DFT results

Task: estimate the r²SCAN+rVV10 result for triclinic CsCdZn3Ga3Al2Te3Se9 [P1, #1].
Answer: E_hull (compound itself excluded from the hull) 11 meV per atom

Task: estimate the r2SCAN result for triclinic LiMg15Al2Te18 [P-1, #2].
Answer: E_hull (compound itself excluded from the hull) 37 meV per atom

Q: What does r2SCAN give for Si2SeS3 [C2]?
A: The E_hull (compound itself excluded from the hull) is 34 meV per atom.

Task: estimate the r2SCAN result for triclinic Al23SnB8N32 [P1, #1].
Answer: E_hull (compound itself excluded from the hull) 255 meV per atom

Q: What does r2SCAN give for YZrRe3Os [P63mc]?
A: The E_hull (compound itself excluded from the hull) is 12 meV per atom.

Task: estimate the r2SCAN result for trigonal NaHf5Zr4Al6C12Bi2 [P-3m1, #164] (remark: with spin-orbit coupling).
Answer: E_hull (compound itself excluded from the hull) 41 meV per atom

Task: estimate the r²SCAN+rVV10 result for triclinic NaWS4 [P1, #1].
Answer: E_hull (compound itself excluded from the hull) 44 meV per atom

Q: What does r2SCAN give for Ta7Nb2InS2 [P4/mmm] (remark: with spin-orbit coupling)?
A: The E_hull (compound itself excluded from the hull) is 52 meV per atom.

Q: What does r2SCAN give for tetragonal La3Sb2Se3 [P4/nmm, #129]?
A: The E_hull (compound itself excluded from the hull) is 34 meV per atom and the DOS at the Fermi level is 0.25 per eV per atom.

Task: estimate the r2SCAN result for monoclinic HfNbO4 [P2_1/c, #14].
Answer: E_hull (compound itself excluded from the hull) 45 meV per atom and DOS at the Fermi level 0.08 per eV per atom

Q: What does r²SCAN+U give for monoclinic CuCo2O3(OH) [P2_1/m, #11]?
A: The E_hull (compound itself excluded from the hull) is 18 meV per atom.

Task: estimate the r²SCAN+rVV10 result for monoclinic CsMo30Sb12P24 [Pm, #6].
Answer: E_hull (compound itself excluded from the hull) 48 meV per atom and DOS at the Fermi level 0.52 per eV per atom

Q: What does r²SCAN+rVV10 give for Ca4Bi9CdSbO30 [P3]?
A: The E_hull (compound itself excluded from the hull) is 47 meV per atom.

Task: estimate the r2SCAN result for monoclinic HgTiO3 [P2_1/c, #14].
Answer: E_hull (compound itself excluded from the hull) 57 meV per atom

Q: What does r²SCAN+rVV10 give for orthorhombic Cs12Ag6BiTa5Te24 [F222, #22]?
A: The E_hull (compound itself excluded from the hull) is 29 meV per atom.

Task: estimate the r2SCAN result for rhombohedral TlTaF6 [R-3, #148].
Answer: E_hull (compound itself excluded from the hull) -50 meV per atom

Task: estimate the r²SCAN+rVV10 result for tetragonal Ba2InBi2F [P4_2/mcm, #132] (remark: with spin-orbit coupling).
Answer: E_hull (compound itself excluded from the hull) 32 meV per atom

Q: What does r2SCAN give for Sc23SnSe24S24 [P1]?
A: The E_hull (compound itself excluded from the hull) is 82 meV per atom and the energy of cohesion is 4.79 eV/atom.

Q: What does r2SCAN give for orthorhombic Mo2N [Cmcm, #63]?
A: The E_hull (compound itself excluded from the hull) is 15 meV per atom and the DOS at the Fermi level is 0.58 per eV per atom.

Task: estimate the r2SCAN result for triclinic Mn3V3O8 [P-1, #2].
Answer: E_hull (compound itself excluded from the hull) -1 meV per atom

Q: What does r²SCAN+rVV10 give for orthorhombic BiHfS3Cl [Pnma, #62] (remark: with spin-orbit coupling)?
A: The E_hull (compound itself excluded from the hull) is 67 meV per atom.

Task: estimate the HSE06 result for Sc7ZrV7O29(CO3) [Cm].
Answer: E_hull (compound itself excluded from the hull) 25 meV per atom

Q: What does r²SCAN+rVV10 give for monoclinic CsK3Si2As4 [C2/m, #12]?
A: The E_hull (compound itself excluded from the hull) is 7 meV per atom.

Q: What does r²SCAN+rVV10 give for trigonal Ti13Se10S16 [P-3m1, #164]?
A: The E_hull (compound itself excluded from the hull) is 38 meV per atom and the DOS at the Fermi level is 0.20 per eV per atom.